## bare Au(111) surface, Cl atom (in ClH2Si; bonded to Si) of the adsorbed product of the step SiH2Cl2 → SiH2Cl* + Cl*, adsorbed at a surface density of 0.86 × 10¹⁴ per cm²
PBEsol ΔSCF on r2SCAN+rVV10 geometries results
remark: not checked against measurements; the real surface's full reconstruction is left out; the product may have lower forms
Cl 2p3/2 binding energy shift relative to Cl bonded to Si in gas-phase SiH2Cl2 (work function of the adsorbate-free surface added): -2.47 eV

## clean In2O3(111) (bixbyite, space group Ia-3), Cl atom (bonded to 2 In of the surface) of reacted BCl3 (split into BCl2 (on O) and Cl (on In)), adsorbed at a surface density of 0.56 × 10¹⁴ per cm²
PBEsol ΔSCF on r2SCAN+rVV10 geometries results
remark: not checked against measurements; other products may be lower
Cl 2p3/2 binding energy shift relative to Cl bonded to B in gas-phase BCl3: -3.35 eV

## bare Cu(111) surface, Cl atom (in Cl4W; bonded to W, and to 2 Cu of the surface) of the adsorbed product of the step WCl5 → WCl4* + Cl*, adsorbed at a surface density of 1.14 × 10¹⁴ per cm²
r2SCAN ΔSCF on r2SCAN+rVV10 geometries results
remark: not checked against measurements; may be in another magnetic state; the product may have lower forms
Cl 2p3/2 binding energy shift relative to Cl bonded to H in gas-phase HCl (work function of the adsorbate-free surface added): -4.33 eV
Cl 2p3/2 BE shift, initial-state part (adsorbate-free surface WF added, reference: Cl bonded to H in gas-phase HCl): 0.58 eV
Cl 2p3/2 BE shift due to final-state effects, referenced to Cl bound to H in HCl vapor (WF of the adsorbate-free surface added to the BE): -4.91 eV

## bare Si(111), with adatoms and rest atoms (2×2), Cl atom (bonded to Hf; Cl-Hf 2.30 Å) of intact adsorbed HfCl4, coverage 0.65 per nm²
HSE06 ΔSCF on r2SCAN+rVV10 geometries results
remark: not checked against measurements; the real surface's full reconstruction is left out; partly dissociated, with a bond stretched by over 18%; at best metastable, as a reacted form is lower
Cl 2p3/2 binding energy shift relative to Cl bonded to Hf in gas-phase HfCl4: -2.03 eV

## α-cristobalite SiO2(101) slab carrying 4.9 OCH3 per nm² of surface, Cl atom (bonded to C of the surface) of reacted AlCl3 (split into AlCl2 (on O) and CH3Cl (with CH3 from the slab, with no bond to the surface)), adsorbed at a surface density of 0.61 × 10¹⁴ per cm²
PBEsol ΔSCF on r2SCAN+rVV10 geometries results
remark: not checked against measurements; other products may be lower
Cl 2p3/2 binding energy shift relative to Cl bonded to Al in gas-phase AlCl3: -2.07 eV

## HfO2(-111) (monoclinic, hydroxylated, 2.3 terminal OH nm⁻² + 2.3 bridging OH nm⁻²), Cl atom (in Cl2P; bonded to P, and to Hf of the surface) of reacted PCl3 (split into Cl2P (on Hf and O) and Cl (on Hf)), adsorbed at a surface density of 0.76 × 10¹⁴ per cm²
PBEsol ΔSCF on r2SCAN+rVV10 geometries results
remark: not checked against measurements; other products may be lower
Cl 2p3/2 binding energy shift relative to Cl bonded to P in gas-phase PCl3: -2.14 eV

## pristine AlN(10-10), Cl atom (bonded to Al of the surface) of reacted Si2Cl6 (split into Cl4Si2 (on Al and N) and 2 × Cl (on Al)), adsorbed at a surface density of 1.08 × 10¹⁴ per cm²
r2SCAN ΔSCF on r2SCAN+rVV10 geometries results
remark: not checked against measurements; other products may be lower
Cl 2p3/2 binding energy shift relative to Cl bonded to Si in gas-phase Si2Cl6: -3.60 eV
ΔBE_initial(Cl 2p3/2) vs. Cl bonded to Si in Si2Cl6(g): -2.45 eV
final-state contribution to the Cl 2p3/2 core-level shift relative to Cl bonded to Si in gas-phase Si2Cl6: -1.15 eV

## bare w-ZnO(10-10), Cl atom (bonded to 2 Zn of the surface; Cl-surface Zn 2.20 to 2.52 Å) of the adsorbed product of the step TiCl3* → TiCl2* + Cl* (earlier: TiCl4 dissociates at its bond to Cl), adsorbed at a surface density of 0.75 × 10¹⁴ per cm²
r2SCAN ΔSCF on r2SCAN+rVV10 geometries results
remark: not checked against measurements; the product may have lower forms
Cl 2p3/2 binding energy shift relative to Cl bonded to Ti in gas-phase TiCl4: -2.13 eV
ΔBE_initial(Cl 2p3/2) vs. Cl bonded to Ti in TiCl4(g): -0.99 eV
final-state contribution to the Cl 2p3/2 core-level shift relative to Cl bonded to Ti in gas-phase TiCl4: -1.14 eV